Calculated properties

Al7BN8 [Cm, #8], K_B, ordered alloy
functional: r²SCAN
unpaired electrons (charge -1): 1
unpaired electrons (charge -2): 0.0

GaAlSb2 [P-4m2], vanadium (V, which isn't a vacancy) on Al's site, an ordered alloy
functional: r2SCAN+rVV10
unpaired electrons (charge 0): 2
unpaired electrons (charge -1): 3
local moment on the V atom (charge 0, in its PAW sphere): 2.13 μB
local moment on the V atom (charge -1, in its PAW sphere): 2.45 μB

MgAl2O4 spinel, Ru_i
functional: r²SCAN
remark: the spin is unsure; a lower state may be missing; the guest may have taken a host atom's site
unpaired electrons (charge +4): 2
local moment on the Ru atom (charge +4, in its PAW sphere): 1.61 μB

rhombohedral BaTiO3 [R3m], Fe on Ti's site
functional: r²SCAN
unpaired electrons (charge +3): 5
unpaired electrons (charge +2): 4
unpaired electrons (charge +1): 3
unpaired electrons (charge -1): 5
unpaired electrons (charge -2): 4
local moment on the Fe atom (charge +3, in its PAW sphere): 2.38 μB

GaAl3P4 [P-43m], Mo on Ga's site, an ordered alloy
functional: r²SCAN
remark: the spin is unsure
unpaired electrons (charge +1): 2
unpaired electrons (charge -1): 0.0
local moment on the Mo atom (charge +1, in its PAW sphere): 1.63 μB

ordered Mg0.75Cd0.25Te [P-43m, #215], C_Cd, ordered alloy
functional: r2SCAN+rVV10
unpaired electrons (charge +2): 0.0
unpaired electrons (charge +1): 1
unpaired electrons (charge 0): 0.0
unpaired electrons (charge -1): 1
unpaired electrons (charge -2): 0.0
local moment on the C atom (charge +1, in its PAW sphere): 0.14 μB

ferroelectric LiTaO3 [R3c, #161], Sr_Ta
functional: r²SCAN
unpaired electrons (charge -2): 1
unpaired electrons (charge -3): 0.0

rhombohedral LaAlO3, Re_Al
functional: r²SCAN
remark: the spin is unsure
unpaired electrons (charge -2): 0.0
local moment on the Re atom (charge +3, in its PAW sphere): 0.74 μB
local moment on the Re atom (charge +2, in its PAW sphere): 1.51 μB
local moment on the Re atom (charge +1, in its PAW sphere): 2.30 μB
local moment on the Re atom (charge 0, in its PAW sphere): 1.60 μB
local moment on the Re atom (charge -1, in its PAW sphere): 0.84 μB

stibnite Sb2S3 [Pnma, #62], Ti_i
functional: r2SCAN+rVV10
remark: the spin is unsure; a lower state may be missing
unpaired electrons (charge +4): 0.0
unpaired electrons (charge +3): 1
unpaired electrons (charge -3): 1
unpaired electrons (charge -4): 0.0

cubic scandium oxide [Ia-3, cubic], sodium dopant on a scandium site, lattice site of multiplicity 8 and Wyckoff letter a, bonded to 6 O, bond lengths averaging 2.12 Å
functional: r²SCAN
remark: the spin is unsure
unpaired electrons (charge +2): 2
unpaired electrons (charge 0): 0.0
unpaired electrons (charge -1): 1
unpaired electrons (charge -2): 0.0
local moment on the Na atom (charge +2, in its PAW sphere): 0.00 μB

Y3Al5O12 garnet, Sr_Y
functional: r²SCAN
unpaired electrons (charge 0): 1
unpaired electrons (charge -1): 0.0

rhombohedral Bi2Te3 [R-3m, #166], Ti_i
functional: r2SCAN+rVV10
remark: the spin is unsure; a lower state may be missing
unpaired electrons (charge +4): 0.0
unpaired electrons (charge +3): 1
unpaired electrons (charge +2): 2
local moment on the Ti atom (charge +3, in its PAW sphere): 0.89 μB
local moment on the Ti atom (charge +2, in its PAW sphere): 1.42 μB

ordered Ga0.875Al0.125As [F-43m, #216], Ag_Al, ordered alloy
functional: r²SCAN
remark: the spin is unsure
unpaired electrons (charge -1): 1
unpaired electrons (charge -2): 0.0

1T-HfS2, Au_Hf
functional: r2SCAN+rVV10
remark: the spin is unsure; a lower state may be missing
unpaired electrons (charge -3): 0.0

zinc-blende ZnS [F-43m], interstitial N
functional: r²SCAN
remark: the spin is unsure; a lower state may be missing
unpaired electrons (charge +1): 2
unpaired electrons (charge 0): 1
unpaired electrons (charge -1): 0.0
local moment on the N atom (charge +1, in its PAW sphere): 0.67 μB
local moment on the N atom (charge 0, in its PAW sphere): 0.48 μB

ordered Mg0.5Zn0.5Se [P-4m2, #115], Pb_Mg, ordered alloy
functional: r2SCAN+rVV10
unpaired electrons (charge +2): 0.0
unpaired electrons (charge +1): 1
unpaired electrons (charge 0): 0.0
local moment on the Pb atom (charge +1, in its PAW sphere): 0.11 μB

fluorite CeO2, Re_Ce
functional: r²SCAN
remark: the spin is unsure
unpaired electrons (charge +3): 0.0
unpaired electrons (charge +2): 1
unpaired electrons (charge +1): 2

ordered In0.25Al0.75As [P-43m, #215], P_Al, ordered alloy
functional: r²SCAN
unpaired electrons (charge +2): 0.0
unpaired electrons (charge +1): 1
unpaired electrons (charge 0): 0.0
unpaired electrons (charge -1): 1
unpaired electrons (charge -2): 0.0
local moment on the P atom (charge +1, in its PAW sphere): 0.10 μB

ordered Mg0.25Zn0.75Se [P-43m, #215], Fe_Mg, ordered alloy
functional: r²SCAN
unpaired electrons (charge +1): 5
unpaired electrons (charge 0): 4
unpaired electrons (charge -1): 3
local moment on the Fe atom (charge +1, in its PAW sphere): 3.75 μB
local moment on the Fe atom (charge 0, in its PAW sphere): 3.45 μB
local moment on the Fe atom (charge -1, in its PAW sphere): 2.75 μB

3C-SiC [F-43m], interstitial Au
functional: r²SCAN
remark: the spin is unsure; a lower state may be missing
unpaired electrons (charge +1): 0.0

rutile TiO2, Mo_i
functional: r²SCAN
remark: the spin is unsure; a lower state may be missing; the guest may have taken a host atom's site
unpaired electrons (charge +4): 0.0

zinc-blende AlP [F-43m, #216], Pt_Al
functional: r²SCAN
remark: the spin is unsure
unpaired electrons (charge +2): 1
unpaired electrons (charge -2): 1
local moment on the Pt atom (charge +2, in its PAW sphere): 0.27 μB
local moment on the Pt atom (charge -2, in its PAW sphere): 0.34 μB

ferroelectric LiNbO3 [R3c, #161], Pd_i
functional: r²SCAN
remark: the spin is unsure; a lower state may be missing; the guest may have taken a host atom's site
unpaired electrons (charge +4): 0.0
unpaired electrons (charge +3): 1
unpaired electrons (charge +2): 2
unpaired electrons (charge 0): 0.0
local moment on the Pd atom (charge +3, in its PAW sphere): 0.60 μB
local moment on the Pd atom (charge +2, in its PAW sphere): 1.30 μB

α-Ga2O3 [R-3c, #167], Ce_Ga
functional: r²SCAN
unpaired electrons (charge +1): 0.0
unpaired electrons (charge 0): 1

ordered ZnSe0.25S0.75 [P-43m, #215], Bi_S, ordered alloy
functional: r²SCAN
remark: the spin is unsure
unpaired electrons (charge +5): 0.0
unpaired electrons (charge +3): 0.0
unpaired electrons (charge +1): 2
unpaired electrons (charge 0): 1
unpaired electrons (charge -1): 0.0

Aurivillius-phase SrBi2Ta2O9 [Cmc2_1, #36], B_Ta
functional: r²SCAN
unpaired electrons (charge +3): 1
unpaired electrons (charge +2): 0.0
unpaired electrons (charge +1): 1
unpaired electrons (charge 0): 0.0
unpaired electrons (charge -2): 0.0

hexagonal La2O3, Fe_La
functional: r²SCAN
unpaired electrons (charge +3): 2
unpaired electrons (charge +2): 3
unpaired electrons (charge +1): 4
unpaired electrons (charge 0): 5
unpaired electrons (charge -1): 4
unpaired electrons (charge -2): 3

ordered Ga0.75Al0.25P [P-43m, #215], K_Ga, ordered alloy
functional: r²SCAN
remark: the spin is unsure
unpaired electrons (charge 0): 2
unpaired electrons (charge -1): 1
unpaired electrons (charge -2): 0.0
local moment on the K atom (charge 0, in its PAW sphere): 0.09 μB
local moment on the K atom (charge -1, in its PAW sphere): 0.02 μB

ordered PbZr0.5Ti0.5O3 [R3m, #160], Rh_Ti
functional: r²SCAN
remark: the spin is unsure
unpaired electrons (charge +2): 3
unpaired electrons (charge +1): 2
unpaired electrons (charge 0): 1
unpaired electrons (charge -1): 0.0
unpaired electrons (charge -3): 0.0
local moment on the Rh atom (charge +2, in its PAW sphere): 1.28 μB

BiSbTe3 [P2/m], Pd on Bi's site, an ordered alloy
functional: r2SCAN+rVV10
remark: the spin is unsure
unpaired electrons (charge 0): 1
unpaired electrons (charge -1): 0.0
unpaired electrons (charge -3): 0.0
local moment on the Pd atom (charge 0, in its PAW sphere): 0.27 μB